compound; system; theory; remark; result
near-interface V_Si at SiO2/4H-SiC(1-100); in 4H-SiC at 1.0 Å from interface 1, a (3C, 1O)-coordinated site; HSE06; "one site in one model; the defect moves or rebonds away from this site; this method missed its lab check"; isotropic C-13 hyperfine parameter of the atom with the largest spin population, charge +1 149.1 MHz
C_O + H near the interface of amorphous Al2O3 on amorphous InGaZnO4; 0.1 Å from interface 2 on the amorphous InGaZnO4 side; HSE06; "one site in one model; its depth differs with its charge; this method missed its lab check"; isotropic C-13 hyperfine parameter of the atom with the largest spin population, charge +4 56.0 MHz